Task: estimate the PBEsol result for cubic CuZr in Pm$\bar{3}$m (-2% equibiaxial strain in (111)).
Answer: mean Fermi velocity 3.046 10⁵ m/s, energy relative to the unstrained cell 8.787 meV/atom and mean in-plane stress, positive in tension -3.869 GPa

Task: estimate the LDA+SOC result for LaPb3 in Pm-3m (remark: doubtful).
Answer: mean Fermi velocity 4.385 10⁵ m/s

Q: What does LDA give for SnAg2Cu in Fm-3m (at 12 GPa) (remark: doubtful)?
A: The mean Fermi velocity is 12.92 10⁵ m/s.

Q: What does RPBE give for Ca2LiGe in F-43m (remark: doubtful)?
A: The mean Fermi velocity is 4.346 10⁵ m/s.

Q: What does r2SCAN+rVV10 give for hexagonal HfCrN$_2$ in P$\bar{6}$m2?
A: The mean Fermi velocity is 1.614 10⁵ m/s.

Task: estimate the WC result for L10 NiCu.
Answer: mean Fermi velocity 2.919 10⁵ m/s

Q: What does LDA give for cubic HgTi$_3$ in Pm$\bar{3}$m (remark: doubtful)?
A: The mean Fermi velocity is 2.379 10⁵ m/s.

Q: What does WC give for cubic ScAl in Fd$\bar{3}$m?
A: The mean Fermi velocity is 2.894 10⁵ m/s.

Q: What does PBE give for cubic TaGe in Fm$\bar{3}$m (fixed HfGe cell) (remark: doubtful)?
A: The mean Fermi velocity is 5.625 10⁵ m/s.

Q: What does PBEsol give for hexagonal CoSe (cobalt(II) selenide) in P6$_3$/mmc (uniaxially strained by +1.5% along [0001], zero transverse strain) (remark: doubtful)?
A: The mean Fermi velocity is 3.122 10⁵ m/s.

Q: What does PBE give for tetragonal PbCuTe$_2$ in P4/mmm (remark: doubtful)?
A: The mean Fermi velocity is 4.927 10⁵ m/s.

Q: What does SCAN give for trigonal Ag$_2$AuSn in P3m1 (fixed Ag$_2$CuSn cell)?
A: The mean Fermi velocity is 10.09 10⁵ m/s.

Q: What does r2SCAN+rVV10 give for L12 PdCu3 in Pm-3m (remark: doubtful)?
A: The mean Fermi velocity is 6.731 10⁵ m/s.

Q: What does LDA give for orthorhombic AlMo in Cmmm (fixed TiMo cell)?
A: The mean Fermi velocity is 5.129 10⁵ m/s.

Task: estimate the LDA (VWN) result for hexagonal Ti (titanium) in P6/mmm.
Answer: mean Fermi velocity 2.351 10⁵ m/s

Task: estimate the PBE result for Ta2MoLi in Fm-3m (remark: doubtful).
Answer: mean Fermi velocity 3.672 10⁵ m/s

Q: What does PBE give for trigonal Ag$_2$CuBi in P3m1 (remark: doubtful)?
A: The mean Fermi velocity is 8.255 10⁵ m/s.

Q: What does MS2 give for AuSn2 in Fm-3m (remark: doubtful)?
A: The mean Fermi velocity is 9.918 10⁵ m/s.

Q: What does SCAN give for AuCu3-type ScIn$_3$ (-1.5% equibiaxial strain in (111)) (remark: doubtful)?
A: The mean Fermi velocity is 6.146 10⁵ m/s.

Task: estimate the LDA result for Ru2PtNi in P3m1 (-1% biaxial strain in the (0001) plane).
Answer: mean Fermi velocity 3.217 10⁵ m/s

Q: What does r2SCAN give for orthorhombic TaAl in Cmmm (remark: doubtful)?
A: The mean Fermi velocity is 6.127 10⁵ m/s.

Task: estimate the PBE result for tetragonal NiMo$_2$ in I4/mmm (fixed TiMo$_2$ cell) (remark: doubtful).
Answer: mean Fermi velocity 1.946 10⁵ m/s

Task: estimate the vdW-DF-C09 result for hexagonal HfZrN$_2$ in P$\bar{6}$m2 (ε_[0001] = +1.2%, uniaxial) (remark: doubtful).
Answer: mean Fermi velocity 5.749 10⁵ m/s

Task: estimate the rSCAN result for tetragonal PtFe$_3$ in P4/mmm (remark: doubtful).
Answer: mean Fermi velocity 3.156 10⁵ m/s